With rev-vdW-DF2, we obtain for trigonal HgBiS2 (P3m1, #156) (constrained to the InBiS2 lattice) a mean distance to the nearest neighbour of 2.718 Å and a mean distance from the Hg site to its 3 nearest neighbours of 2.758 Å.